Simulation summary

PBE0-D3(BJ)//ωB97X-D3(BJ) predicts that the gas-phase ion-pair formation e⁻ + VCpF → VCp⁺ + F⁻ + e⁻ (remark: not checked against measurements) has a thermodynamic energy threshold E$_{thr}$ at 0 K of 8.93 eV.
ωB97M-V/C-PCM//B3LYP-D4 gives Zn–Se bond cleavage in Zn(OH)(H$_2$O)$_2$-SeH (a cluster model of ZnSe) by H$_3$PO$_4$ in aqueous solution (1 M etchant, 3 more waters treated explicitly, bond from the metal to the incoming group forms first) (remark: this method missed its lab check; the metal has fewer neighbors than in many solids, so may react far more easily than its film; the metal may hold too few waters; ωB97M-V's barriers on metals are below measured ones) a maximum Gibbs energy rise from the reactants or any minimum to a later transition state at 25 °C of 46.7 kJ/mol and a common logarithm of the transition-state theory (TST) rate per bond per second in 1 molar etchant at 25 °C of 4.6.
GGA-PBEsol gives diffusion of the N self-interstitial along the (10-11) twin boundary in WC-type TaN (remark: not checked against measurements) a migration energy barrier in the [1-210] direction of 2.18 eV, a migration energy barrier in the [10-1-2] direction of 2.92 eV, a lowest-direction migration energy relative to bulk of -0.04 eV and a migration barrier in the easiest direction minus the bulk's, plus the segregation energy of -3.99 eV.
LAK + Landauer transport predicts that the Ti_Ni substitutional defect at the (101) twin boundary of MnP-type NiSi (number of solute atoms per unit GB area = 0.99 nm⁻²) (remark: the same calculation in r2SCAN missed its lab check on pure metals' clean boundaries; a lower structure may exist; may not be converged) has an added area-specific resistance vs. the undoped boundary of 0.020 fΩ m², a RA of 1.78 fΩ m², a mean electron reflectance of 52.3 % and a Landauer conductance per unit cross-sectional area of 0.2944 ×10¹⁵ S/m².
r2SCAN+rVV10 predicts that pyridine adsorbed on fluorinated monoclinic ZrO2(001), with 7.5 bridging F per nm² (coverage 0.93 per nm², intact) has a net atoms-in-molecules (Bader) charge on the adsorbate of 0.11 e and a vacuum energy level shift on adsorption of -1.19 eV.
r2SCAN+rVV10 predicts that a Hf monomer on Zn(0001) (remark: this method missed its lab check on barriers) has an adatom migration barrier for hopping in the most favourable direction of 0.846 eV.
r²SCAN predicts that an O atom (bonded to 2 In and 1 Ga; 2.94 Å from the defect) at an O vacancy holding one H (charge +1; as H on metal; the missing O was bonded to 4 In; nearest metals In at 2.1 Å, In at 2.1 Å, In at 2.4 Å, In at 2.5 Å and Ga at 3.4 Å) in non-crystalline In-Ga oxide of metal composition In:Ga = 2:1 (remark: not checked against measurements; a learned potential made the glass; without the cell's charged background, about 0.2 eV higher per unit of positive charge; with the core hole its sign may differ) has an O 1s binding energy shift without final-state effects, relative to the O average in the defect-free film of -0.31 eV and an O 1s BE shift (initial state only, same atom, defective minus pristine) of 0.05 eV.
r2SCAN+rVV10 gives the reaction HF(g) → HF(surface, split or whole) on rearranged form of fluorinated α-Al2O3(1-102), with terminal F and bridging F, after adsorbing 3.3 HF per nm² (simulation cell with a 1.22 nm² cross-section parallel to the surface) (remark: not checked against measurements; a rebuilt layer, which a real surface needn't reach) a mean energy of reaction for building up this coverage from zero of -1.65 eV and a mean ΔE$_{rxn}$ from 1.6 nm⁻² up to this coverage of -1.69 eV.
DFT-LDA gives the SnS-type PbGeSSe monolayer with an upper Ge–Se sublayer and a lower Pb–S sublayer (polar displacement along the cell diagonal, own relaxed lattice) (remark: not checked against measurements) an energy relative to the polar phase of 3.84 meV per 4-atom cell.
HISS gives a H interstitial paired with Al incorporated on the Si sublattice in α-quartz SiO$_2$ [P3$_2$21] (M$_{tot}$ = 1 μ_B at q = +1, M$_{tot}$ = 0 μ_B at q = 0) (remark: such values missed their lab check) an E$_{em}$ for electron capture at q = +1 (vertical, if radiative) of 6.53 eV and a vertical valence-band-to-defect transition energy, initial charge +1 of 2.44 eV.
r2SCAN-D4/SMD//B3LYP-D4 with no outer waters and a literature proton hydration energy predicts that the aqueous equilibrium [Mg(C2H5O7P2)(H2O)4]⁻ ⇌ [Mg(C2H4O7P2)(H2O)4]²⁻ + H⁺ (ligand, in any protonation state: 1-hydroxyethane-1,1-diphosphonate) (remark: the same calculation in ωB97M-V/SMD missed its lab check; the method's mean absolute error on like measurements is 4.0 log units) has a pK_a at 25 °C of 10.8.
rev-vdW-DF2 gives Nb substituting for one Rh atom at a depth of 1.2 Å in Rh(110) (remark: this method missed its lab check on pure metals) a reaction energy ΔE for host + Nb(s) → Nb-substituted host + Rh(s) of -2.15 eV and a segregation energy relative to the equivalent site 5.2 Å below the surface (negative if this site is favored) of -0.26 eV.
ωB97M-V/C-PCM//B3LYP-D4 predicts that the aqueous cleavage of the Zr-N bond of Zr(OH)3-NHZr(OH)3 (a cluster model of the oxidised surface of a nitride of Zr) by H2O2 (keeping its O-O bond) (3 further explicit waters, etchant at 1 mol/L, a path on which the metal first binds the new group) (remark: this method missed its lab check; includes the metal's uptake of water; the metal may hold too few waters; forms with a further bridge, which can be much lower, were left out) has a ΔG(separated reactants → TS4) at 25 °C (H transfer with Zr–N bond breaking) of -163.2 kJ/mol and a relative free energy of the product complex (PC) at 25 °C, with the sum of the isolated reactants set to zero of -277.7 kJ/mol.
PBEsol on r2SCAN geometries gives the recoil ejection of H from the surface of initially bare Si(100), with buckled dimers (p(2×2)), then modified (added H: 8.5 per nm²) (kick along the outward normal to the H atom, which has 1 H-Si bond to the surface and is outermost, 1.18 nm² cell at 0 K) (remark: the same calculation in r2SCAN missed its lab check on differences between elements' cohesive energies) a vertical dissociation energy for removing a neutral hydrogen atom at fixed geometry of 3.51 eV.
rev-vdW-DF2//r2SCAN+rVV10 gives the reaction GeH3CH3(g) → GeH2CH3* + H* (dissociative adsorption) at the two atoms of one dimer (bare Ge and bare Ge) on clean Ge(001)-(2×1) surface (cell cross-section 2.56 nm² parallel to the surface) (remark: not checked against measurements) a precursor-state adsorption energy before reaction (negative = bound) of -0.45 eV and a product energy referenced to the separated reactants of -1.38 eV.
r²SCAN gives an O atom (bonded to 1 In, 2 Ga and 1 Zn; 2.61 Å from the defect) at interstitial H (charge -1; as H on metal; nearest metals Zn at 1.8 Å, In at 1.9 Å, Ga at 2.9 Å, Zn at 2.9 Å and In at 3.1 Å) in amorphous In-Ga-Zn oxide (In:Ga:Zn = 1:4:1) (remark: such values missed their lab check; a learned potential made the glass; usually not the lowest form at this charge) a ¹⁷O C_Q of 1.16 MHz and an asymmetry parameter η of the electric field gradient tensor of 0.63.
rev-vdW-DF2 with spin-orbit coupling predicts that a 6-layer WSe$_2$ film with layer sequence AbA CaC AbA BcB AbA BcB (stacking sequence read from the bottom up, capital letters denote anions) (remark: not checked against measurements) has a CBM weight on layer 5 from the bottom of 9 % and a CBM weight on layer 6 from the bottom of 2 %.
r²SCAN gives diffusion of P-site Se via P vacancies in GaP (path: the lowest for long-range travel, charge -2) (remark: a rival form or path lies close; not checked against measurements) a migration volume ΔV$_m$ = ∂E$_m$/∂P of -2.6 Å³, a dE_m/dε for in-plane biaxial strain, (001) plane (ε > 0 in tension, min. over orientations) of -9 meV/%, a rate of change of the diffusion barrier with equibiaxial tensile strain in the (001) plane, highest value over orientations of 45 meV/%, a lowest (signed) strain coefficient of the migration energy among orientations, under uniaxial tension along [110] of -99 meV/% and an upper limit over orientations of the slope of hopping barrier versus tensile strain, uniaxial loading along [110] of 132 meV/%.
HSE06 on r2SCAN geometries gives an O atom (bonded to 1 In, 1 Ga and 1 Zn; 2.65 Å from the defect) at an O vacancy holding one H (charge +1; as H on metal; the missing O was bonded to 2 In, 1 Ga and 1 Zn; nearest metals Ga at 1.6 Å, Zn at 2.1 Å, In at 2.4 Å, In at 2.5 Å and Ga at 3.2 Å) in amorphous In-Ga-Zn oxide (In:Ga:Zn = 4:1:1) (remark: such values missed their lab check; a learned potential made the glass) a ¹⁷O C_Q of 6.09 MHz.
GGA-PBEsol gives the band of the bend of OH bonded to Al and Hf (the higher in wavenumber of 2 such; one mode per cell) at the reacting site after the step O-H* + HfCl4 → O-HfCl3* + HCl on saturated AlN(10-10) with one Al–OH bond per topmost Al and one N–H bond per topmost N (cell covering 0.9 square nanometres) (remark: not checked against measurements; the product may have lower forms) an absolute IR intensity A per cell (E-field perpendicular to the surface) of 47 km/mol.
harmonic transition-state theory on r2SCAN+rVV10//rev-vdW-DF2 predicts that the surface reaction CHCC* → CH* + C2* on η2 CuAl(001) (Al/Cu termination, b < c < a setting) (remark: the same calculation in rev-vdW-DF2 missed its lab check on barriers; the surface itself rearranges; a much lower path may exist) has a log10 k$_f$(200 °C) in s⁻¹ of -7.2, a log10 k$_f$(300 °C) in s⁻¹ of -3.7, a log10 k$_f$(400 °C) in s⁻¹ of -1.2 and a log10 of the reverse rate coefficient in s⁻¹ per surface site at 300 °C, for unit coverages of the reacting species of -1.7.
r²SCAN gives La incorporated on the Hf sublattice paired with F incorporated on the O sublattice in monoclinic HfO$_2$ [P2$_1$/c] (0 charge state, on the oxygen site with 3 hafnium neighbors between 2.04 and 2.14 Å) a net Bader charge of one oxygen atom located 2.2 Å from the center of the defect, for the lower-valued of 2 kinds of site there of -1.35 e, a net Bader charge of one oxygen atom located 2.2 Å from the center of the defect, for the higher-valued of 2 kinds of site there of -1.29 e, a net Bader charge of one oxygen atom located 2.4 Å from the centre of the defect of -1.29 e, a net Bader charge of one oxygen atom located 2.6 Å from the centre of the defect of -1.34 e, a net Bader charge of one hafnium atom located 2.6 Å from the centre of the defect of 2.64 e and a net Bader charge of one hafnium atom located 2.8 Å from the centre of the defect of 2.66 e.
ωB97M-V//ωB97X-D3(BJ) predicts that the gas-phase dissociative ionization e⁻ + PdMe2(PMe3) → PdMe(PMe3) + CH3⁺ + 2 e⁻ (remark: not checked against measurements) has a thermodynamic energy threshold E$_{thr}$ at 0 K of 11.63 eV.
PBEsol on r2SCAN geometries gives Be migration by the vacancy mechanism in AuAl2 [Fm-3m] (on Al's site, paired with a vacancy of Al, rich limits set by the pure elements or spontaneous vacancies, ignoring other compounds) (remark: the same calculation in r2SCAN missed its lab check; diffusion in real samples may be far faster) an activation energy for diffusion including vacancy formation in the gold-rich limit of 2.35 eV and an activation energy for diffusion including vacancy formation in the aluminum-rich limit of 3.03 eV.